With DFT-HSE06, we obtain for C on N's site next to C on N's site in h-BN (space group P63/mmc) (at the measured lattice, charge +1, spin 1/2, about C2v symmetry, nucleus: B with 1 N at 1.42 Å and 2 C at 1.51 Å, 1.51 Å from the atom with the most spin) a C_Q(¹¹B) of 4.23 MHz, a η_Q of 0.14, a net unpaired spin inside the atomic Voronoi polyhedron of 0.064 electrons, a l = 0 projected spin population in the atom's PAW sphere of -0.002 electrons and a p contribution to the site's PAW-sphere spin magnetisation of 0.019 electrons.